First-principles data

When monoclinic ScAgF4(110) surface (space group No. 14) (9.7 Å thick layer) is calculated with r2SCAN, the specific surface energy is 0.5 J m⁻².
When wurtsalt ZnZrN2(11-20) surface (6.5 Å thick layer) is calculated with r2SCAN+rVV10, the specific surface energy is 1.8 J m⁻².
When the (010) surface of ScNiGe (space group Pnma) (8.1 Å film) is calculated with SCAN+rVV10 (remark: doubtful: it includes the strain energy of another functional's geometry), the specific surface energy is 2.1 J m⁻².
When monoclinic SrLaGa2(010) surface (space group No. 11) (6.5 Å thick layer) is calculated with HSE06 (remark: doubtful: it includes the strain energy of another functional's geometry), the specific surface energy is 0.8 J m⁻².
We ran EAM (force field) on orthorhombic TiMo(010) surface (space group No. 59) (11.0 Å thick layer) and found that its specific surface energy is 2.0 J m⁻².
When cubic TiMo3(110) surface (space group No. 225) (4.4 Å thick layer) is calculated with SCAN+rVV10 (remark: doubtful: it includes the strain energy of another functional's geometry), the specific surface energy is 2.9 J m⁻².
When orthorhombic Ga4AlPSb4(100) surface (space group No. 44) (8.5 Å thick layer) is calculated with PBEsol, the specific surface energy is 0.6 J m⁻².
We ran SevenNet-0 (machine-learned potential) on cubic Y2RuNi(110) surface (space group No. 225) (4.7 Å thick layer) and found that its specific surface energy is 0.9 J m⁻².
When orthorhombic La2Rh2Au(110) surface (space group No. 65) (7.6 Å thick layer) is calculated with HISS (remark: doubtful: it includes the strain energy of another functional's geometry), the specific surface energy is 1.2 J m⁻².
We ran r2SCAN on tetragonal MnFeCoNi(100) surface (space group No. 119) (5.2 Å thick layer) (remark: doubtful: it includes the strain energy of another functional's geometry) and found that its specific surface energy is 1.6 J m⁻².
We ran HSE06 on the (100) surface of Sr2IrNiO6 (space group I4/m) (10.9 Å film) (remark: doubtful: it includes the strain energy of another functional's geometry) and found that its specific surface energy is 1.5 J m⁻².
We ran r2SCAN+SOC on trigonal Ga5AlN3As3(10-10) surface (space group No. 157) (5.3 Å thick layer) (remark: doubtful: it includes the strain energy of another functional's geometry) and found that its specific surface energy is 0.3 J m⁻².
When monoclinic Au2Ag7Ga2(010) surface (space group No. 12) (12.0 Å thick layer) is calculated with r2SCAN+SOC (remark: doubtful: it includes the strain energy of another functional's geometry), the specific surface energy is 1.1 J m⁻².
We ran GAM on cubic BaSrAgBi(110) surface (space group No. 216) (11.5 Å thick layer) (remark: doubtful: it includes the strain energy of another functional's geometry) and found that its specific surface energy is 0.4 J m⁻².
When hexagonal Y3RhGa3Sn2(10-10) surface (space group No. 189) (12.4 Å thick layer) is calculated with LDA (remark: doubtful: it includes the strain energy of another functional's geometry), the specific surface energy is 1.1 J m⁻².
When tetragonal MgLaSn(100) surface (space group No. 129) (4.6 Å thick layer) is calculated with r2SCAN+SOC, the specific surface energy is 0.9 J m⁻².